Simulation summary

1. ordered CdSe0.375S0.125Te0.5 (Pm, #6): DFT-PBEsol Cd2SeTe–Cd2STe mixing energy (R3m endmembers as reference) 0.552 meV per atom